Simulation summary

According to DFT-r2SCAN, SiGe (F-43m) with Sn on 0.926% of the Si sites (2.2×10²⁰ cm⁻³) (ordered alloy, periodic array of neutral dopants, at the undoped r2SCAN lattice, no spin-orbit coupling) (remark: not checked against measurements) has an impurity scattering potential for electrons (rms matrix element times cell volume) at q = 0.38 Å⁻¹ and 0.00 eV from the conduction band edge of 24 eV Å³.
At the LAK on r²SCAN geometries level, Si-doped InGaZnO$_4$ (R3m, 25% of Zn sites substituted, 3.1×10²¹ cm⁻³) (crystal with Ga and Zn in separate layers, periodic array of neutral dopants, at the undoped r2SCAN lattice, no spin-orbit coupling) (remark: not checked against measurements) shows an impurity scattering potential for electrons (rms matrix element times cell volume) at q = 1.12 Å⁻¹ and 2.69 eV from the conduction band edge of 16 eV Å³.
According to LAK on r²SCAN geometries, InGaZnO4 (R3m) with Ge on 11.1% of the Zn sites (1.4×10²¹ cm⁻³) (crystal with Ga and Zn in separate layers, periodic array of neutral dopants, at the undoped r2SCAN lattice, no spin-orbit coupling) (remark: not checked against measurements) has an impurity scattering potential for electrons (rms matrix element times cell volume) at q = 0.73 Å⁻¹ and 1.51 eV from the conduction band edge of 64 eV Å³.
According to LAK on r²SCAN geometries, Y-doped β-Ga$_2$O$_3$ (C2/m, 4.17% of Ga sites substituted, 1.6×10²¹ cm⁻³) (periodic array of neutral dopants, site beside 6 O, at the undoped r2SCAN lattice, site symmetry m, no spin-orbit coupling) (remark: not checked against measurements) has an impurity scattering potential for electrons (rms matrix element times cell volume) at q = 0.67 Å⁻¹ and 1.21 eV from the conduction band edge of 43 eV Å³.